{"compound": "AgMnO₂", "space_group": "P2/c", "method": "HSE06 hybrid DFT", "highest spin moment of any atom [Bohr magnetons]": 3.550}